Sc2HfN3 (I4/mmm) by r2SCAN => calculated band gap 0.00 eV
CaAlBO4 (No. 62) by r2SCAN => bulk modulus 150 GPa
ZnMo2O4 (No. 57) by r2SCAN+U => calculated least direct gap 2.60 eV
C15 LaOs2 (No. 227), spin polarization neglected by r2SCAN => density 14.99 g/cm³, cohesive energy 6.70 eV/atom, states at Fermi level 1.069 per eV per atom
Co7Ge (No. 12) by r2SCAN => net magnetic moment 1.60 μB per atom
La3Ga2CrO9 (No. 19) by r2SCAN => density 7.05 g/cm³, energy above competing phases 2 meV/atom, cohesive energy 6.14 eV/atom
InGaF6 (No. 148) by r2SCAN+rVV10 => shear modulus 35 GPa, Young's modulus 82 GPa
KBa2La2(BO3)3Te (C2221) by r2SCAN+rVV10 => density 4.98 g/cm³, energy above competing phases 61 meV/atom, cohesive energy 6.36 eV/atom
Zn2GeTe4 (No. 164) by r2SCAN+rVV10 => formation energy -0.15 eV per atom
CaOs2Si2 (I4/mmm) by r2SCAN => net magnetic moment 0.00 μB per atom
Lu2OF4 (No. 26) by r2SCAN+U ΔSCF, scaled to measurement => estimated energy of Ce³⁺'s lowest 4f-5d absorption 3.99 eV
ScZrNi6(0001) (No. 187) by r2SCAN => surface energy 2.12 J/m²
Sr3AlN3(0001) (No. 176) by r2SCAN+rVV10 => surface energy 0.72 J/m²
Hf2SiN4 (No. 227) by r2SCAN => net magnetic moment 0.00 μB per atom
ScTiCo2Si2(22-1) (No. 14) by r2SCAN => surface energy 2.12 J/m²
Ni6ZnSnN2 (No. 123) by r2SCAN => bulk modulus 207 GPa